First-principles data

Ge incorporated on the Ga sublattice adjacent to Mn incorporated on the Ga sublattice (Ge$_{Ga}$–Mn$_{Ga}$) in alpha-gallium nitride (charge 0, spin 5/2, about C1 symmetry, nucleus: Ga with 4 N at 1.91 to 1.96 Å, 3.18 Å from the atom with the most spin, the lower in isotropic coupling's size of 2 such) was studied in HSE06 (remark: the isotropic part lacks core polarization), where its isotropic hf interaction constant a of ⁶⁹Ga equals 8.45 MHz and its axial hyperfine coupling constant b of ⁶⁹Ga (with A∥ = a + 2b) equals 0.64 MHz.